First-principles data

formula  space group  system  method  remark  result
gas-phase dissociative ionization e⁻ + 1,4-C6H4(NH2)2 → C6H6N (SMILES Nc1cc[c]cc1) + NH2⁺ + 2 e⁻  -  parent molecule: 1,4-diaminobenzene  ωB97M-V//ωB97X-D3(BJ)  -  thermodynamic threshold energy at 0 K 15.56 eV
Er-doped tetragonal (P42/nmc) ZrO₂ with Er on 12.5% of cation sites and compensating vacancies on 3.12% of O sites  -  fully relaxed Zr₂₈Er₄O₆₂ supercell, one special quasi-random structure  r2SCAN+rVV10  -  crystal volume per cation-sublattice site 33.79 Å³
D023-ZrGa₃  I4/mmm  at the r2SCAN equilibrium geometry  PBEsol + Boltzmann transport with a constant mean free path  the same calculation in r2SCAN missed its lab check; so anisotropic that a polycrystal's value can lie far from the mean  295 K ordinary Hall coeff. (low field, B along a, − for electrons, + for holes) -2.20 ×10⁻¹⁰ m³/C; normal Hall coefficient at 295 K in a weak magnetic field parallel to c (negative for n-type conduction) -0.338 ×10⁻¹⁰ m³/C; ordinary Hall coefficient R0 in the weak-field limit at 295 K, averaged over directions (negative for electron-like carriers) -1.58 ×10⁻¹⁰ m³/C
Ru(0001) (clean surface)  -  reaction HfCp(NMe2)3 → Hf(C5H5)(NMe2)2* + NMe2* (HfCp(NMe2)3 = (cyclopentadienyl)tris(dimethylamido)hafnium) at a full inhibitor layer of pyridine (bound by pyridine → pyridine*; 2.5 per nm²), cell footprint 1.57 nm²  r2SCAN+rVV10  the inhibitors move aside, over an unknown barrier  net Bader charge of the reacting Ru atom at the TS 0.05 e; net Bader charge of the reacting Hf atom at the TS 2.38 e; net Bader charge of the reacting N atom at the TS -1.19 e
non-crystalline Ga-Zn oxide of metal composition Ga:Zn = 2:1  -  Ga atom (bonded to 4 O at 1.83 to 1.91 Å) (the lower in coupling of 2 such), non-defective cell, melt-quench realization 2  r2SCAN with semicore states  such values missed their lab check; a learned potential made the glass  NQCC C_Q for Ga-71 -23.2 MHz
reaction CH3C(CH2)CH2* → tmm* + H* on Al-terminated θ-CuAl2(001)  -  tmm: trimethylenemethane  optB88-vdW//rev-vdW-DF2  the same calculation in rev-vdW-DF2 missed its lab check  intrinsic activation energy of the surface step, from the adsorbed reactant 1.03 eV
scandium-doped wurtzite GaN (41.7% of cation sites)  -  (0001) monodomain film, in-plane biaxial strain -2%, a single quasi-random Ga₂₈Sc₂₀N₄₈ configuration  r2SCAN+rVV10  not checked against measurements  33 component of the piezoelectric stress tensor e 1.23 C/m²; 31 component of the piezoelectric stress tensor e -0.63 C/m²; 15 component of the piezoelectric stress tensor e -0.37 C/m²; effective thin-film piezoelectric coefficient e31,f -1.28 C/m²
dissociative electron ionisation of an isolated GaCl(NH₃) molecule giving neutral Ga(NH₃), Cl⁺ and 2 outgoing electrons  -  -  CCSD(T)//ωB97X-D3(BJ)  not checked against measurements  thermodynamic threshold energy at 0 K 17.66 eV
a-SiO₂ with a surface OH coverage of 4.1 per nm²  -  reaction O-H* + Hf(MeCp)2Me(OMe) → O-Hf(MeCp)2Me* + MeOH (Hf(MeCp)2Me(OMe) = methoxo(methyl)bis(methylcyclopentadienyl)hafnium) at a full inhibitor layer of (dimethylamino)trimethylsilane (bound by SiMe3(NMe2) + H* → SiC3H9* + C2H7N; 2.8 per nm²), less one molecule per cell,, supercell area 1.45 nm², p_gas = 10 Pa  transition-state theory on r2SCAN+rVV10  not checked against measurements; an unconfirmed saddle; one patch of a glass that a learned potential made; the separated products may be too high; the slab has a lower form; with estimated vibrations  base-10 logarithm of the per-site net rate in s⁻¹ at 150 °C, assuming no competing reactions -3.6; base-10 logarithm of the per-site net rate in s⁻¹ at 250 °C, assuming no competing reactions -3.0; base-10 logarithm of the per-site net rate in s⁻¹ at 350 °C, assuming no competing reactions -2.7
Cu on the Ru site at the Σ3 (112)[11̄0] symmetric tilt grain boundary of CsCl-type RuAl  -  solute coverage of 4.59 nm⁻²  LAK + Landauer transport  the same calculation in r2SCAN missed its lab check on pure metals' clean boundaries; the solute changed the boundary's structure; may not be converged  segregation-induced change in GB specific resistance 0.712 fΩ m²; AR 1.41 fΩ m²; ⟨R⟩, average electron reflection probability 65.8 %; Landauer conductance per unit area 0.4669 ×10¹⁵ S/m²
gas-phase ion-pair formation e⁻ + GeMe3(NC4H8) → GeMe3⁻ + NC4H8⁺ (rearranged) + e⁻  -  ligand: pyrrolidino  PBE0-D3(BJ)//ωB97X-D3(BJ)  not checked against measurements  thermodynamic threshold energy at 0 K 7.25 eV
amorphous Ta2O5 with 4.7 OH per nm²  -  reaction [C4H9O3P]H* + Ru(EtCp)2 → [C4H9O3P]Ru(EtCp)* + EtCpH (Ru(EtCp)2 = bis(ethylcyclopentadienyl)ruthenium) at a full inhibitor layer of butylphosphonic acid (bound by BuPO3H2 + OH* → PC4H10O3* + H2O; 4.7 per nm²), 1.27 nm² cell, gas at 10 Pa  transition-state theory on HSE06-D3(BJ)//r2SCAN+rVV10  not checked against measurements; from a constrained structure, not a true saddle; one patch of a glass that a learned potential made; the final products' energy is unknown; the slab has a lower form; with estimated vibrations  base-10 logarithm of the per-site net rate in s⁻¹ at 150 °C, assuming no competing reactions -70.8; base-10 logarithm of the per-site net rate in s⁻¹ at 250 °C, assuming no competing reactions -57.7; base-10 logarithm of the per-site net rate in s⁻¹ at 350 °C, assuming no competing reactions -48.8
HfAl  Cmcm  Al on Hf's site paired with one Hf vacancy  GGA-PBEsol  not checked against measurements; its lowest form is Al vacancy plus 2 × Al on Hf's site  Eb for Al vacancy and 2 × Al on Hf's site (energy released on pairing) 0.82 eV
CH₂C(O)CHCHCHCHCH on Mo(110)  -  -  RPBE//rev-vdW-DF2  the same calculation in rev-vdW-DF2 missed its lab check  ΔE_form with CH₄, H₂O and H₂ gases as the energy reference 7.01 eV
oxygen vacancy in amorphous In–Ga–O (In:Ga = 1:5)  -  N = 180 atoms, sample 6, EF − E_CBM = 0, with respect to ½O₂  HISS  a learned potential made the glass; not checked against measurements; corrected for the glass's own relaxation  combined formation (lowest) and long-range migration energy, E_f + Eb, in the +2 charge state 5.64 eV
Ti₂AlC  P6₃/mmc  Ru diffusion via vacancies, on the Al sublattice, in a pair with one Al vacancy  optB86b-vdW on r2SCAN geometries  not checked against measurements  solute–vacancy binding energy (positive = attractive) 0.28 eV
amorphous indium gallium zinc oxide with an atomic ratio of In:Ga:Zn = 5:1:3  -  O atom (bonded to 3 In; 3.67 Å from the defect) at an O vacancy holding one H (charge +1; as H on metal; the missing O was bonded to 3 In and 1 Zn; nearest metals In at 2.0 Å, In at 2.2 Å, Zn at 2.2 Å, In at 2.7 Å and In at 3.5 Å)  HSE06 on r2SCAN geometries  such values missed their lab check; a learned potential made the glass  ¹⁷O NMR quadrupolar coupling parameter C_Q 6.46 MHz
surface reaction N(CH₃)₂_ads → CH₃NCH₂_ads + H_ads on TiN(100), N/Ti termination  -  -  rev-vdW-DF2  the saddle has no imaginary mode on a rigid slab  stretched C-H bond length in the TS geometry (bond breaking) 2.22 Å; Q_ads^TS (Bader, net) -0.57 e; zero-point vibrational energy correction to the forward reaction barrier -0.12 eV
α-Al₂O₃  R3̄c  Se on the O site, chemical potentials referenced to the elemental phases  r2SCAN with HSE06 band edges  not checked against measurements  E_form (EF at midgap) 9.56 eV; energetically most favorable charge state, Fermi level halfway between VBM and CBM 0.00 e
pair of neutral Ni and Pt atoms in vacuum  -  b = 0 trajectory on the lowest electronic state found, as a function of relative translational energy  scalar-relativistic MP2  not checked against measurements; lacks spin-orbit coupling, which matters here; less sure, as one determinant describes the pair poorly  minimum interatomic separation R_min in a collision at 1 eV 1.783 Å; minimum interatomic separation R_min in a collision at 3 eV 1.698 Å
pair of bare Mo(110) and, as its reference, amorphous Ta₂O₅ with 4.7 OH/nm²  -  initial uptake of MoCl5 after the inhibitor aniline (100 Pa; a layer with a one-molecule gap in each cell wherever it stays), p_precursor = 10 Pa  transition-state theory on r2SCAN+rVV10 (no better than guessing on published processes)  this method missed its lab check on sticking probabilities; first steps on ideal surfaces, not a film's selectivity; one patch of a glass that a learned potential made; the limits are for a further step that takes 1 s or no time; the slab has a lower form; this approach missed its lab check on selectivity; uptake on Mo(110) may be too high; uptake on Ta2O5 may be too low  lower limit of log10 of the uptake-rate ratio Mo(110)/Ta₂O₅ at 250 °C 0.2; lower limit of log10 of the uptake-rate ratio Mo(110)/Ta₂O₅ at 400 °C 0.9; upper limit of log10(R_Mo(110)/R_Ta₂O₅) for uptake at 250 °C 1.4; upper limit of log10(R_Mo(110)/R_Ta₂O₅) for uptake at 400 °C 2.1
Si  -  C–vacancy pair, charge +1, spin 1/2, about C3v symmetry, nucleus: Si with 4 Si at 2.35 to 2.41 Å, 3.75 Å from the atom with the most spin, mean of 6 alike  HSE  sensitive to the k-mesh; the isotropic part lacks core polarization  isotropic part of the ²⁹Si hyperfine tensor -7.11 MHz; anisotropic part b of the silicon-29 hyperfine interaction (where A∥ = a + 2b) -1.49 MHz
an O vacancy holding one H in amorphous In-Ga oxide (In:Ga = 1:2)  -  mean over sites  r²SCAN  a learned potential made the glass; not checked against measurements  reaction energy per H for filling the vacancy from H₂ gas (negative = favorable), charge state 0 when empty and +1 when filled, Fermi level at the CBM -0.43 eV; reaction energy per H for filling the vacancy from H₂ gas (negative = favorable), charge state +2 when empty and +1 when filled, Fermi level at the CBM -0.46 eV
BCl₂ on Rh(111)  -  -  rev-vdW-DF2  -  shortest Cl-Rh distance (adsorbate Cl, surface Rh) 2.59 Å; shortest B-Rh distance (adsorbate B, surface Rh) 2.08 Å; Cl-B bond length of the adsorbed species 1.85 Å